Calculated properties

HSE06 predicts that a (100) film of BaPdSn3 (about 10 Å thick) has a calculated E$_{gap}$ of 0.00 eV.
HISS+SOC predicts that a (0 0 1)-oriented CuSn$_2$ surface in Pnma (17.6 Å thick) has a calculated E$_{gap}$ of 0.00 eV.
HSE06 predicts that ErCuGe in P63mc has a calculated E$_{gap}$ of 0.00 eV.
PBEsol+DMFT gives a (100) film of YIr2P2 (about 8 Å thick (on the ordered crystal's own axes), with Co for the outermost Ir) a calculated E$_{gap}$ of 0.00 eV.
PBEsol predicts that MgZn$_2$Ga$_2$O$_6$ in Cm has a calculated E$_{gap}$ of 1.20 eV.
r²SCAN+D3(BJ)-ATM+SOC predicts that Y$_2$Ag$_2$Mg$_3$ in C2/m has a calculated E$_{gap}$ of 0.00 eV.
r²SCAN predicts that RbLiSnBr$_3$Cl$_3$ in P1 has a calculated E$_{gap}$ of 2.74 eV.
HSE06 predicts that a (1 1 0)-oriented Sc$_5$RuAu$_4$ surface in P4/mmm (9.3 Å thick) has a calculated E$_{gap}$ of 0.00 eV.
HSE06 predicts that AgTeF6 in Fm-3m has a calculated E$_{gap}$ of 0.00 eV.
HSE06 gives In$_2$AlN$_2$As in Imm2 a calculated E$_{gap}$ of 0.00 eV.
HSE06 predicts that a (0001)-oriented Co$_3$Sn$_4$ surface in R$\bar{3}$m (8.8 Å thick) has a calculated E$_{gap}$ of 0.00 eV.
optB88-vdW predicts that TiAg$_5$ in P4/mmm has a calculated E$_{gap}$ of 0.00 eV.
PBEsol predicts that a (11$\bar{2}$0)-oriented ordered In$_{0.25}$Ga$_{0.5}$Al$_{0.25}$P surface in P3m1 (7.8 Å thick) has a calculated E$_{gap}$ of 1.67 eV.
optB88-vdW gives Ag8Ga3 in C2/m a calculated E$_{gap}$ of 0.00 eV.
TASK predicts that ordered Mg$_{0.75}$Hg$_{0.25}$S$_{0.25}$Se$_{0.75}$ in Pm has a calculated E$_{gap}$ of 2.62 eV.
PBEsol+DMFT gives Ti$_4$SiC$_2$S in Amm2 a calculated E$_{gap}$ of 0.00 eV.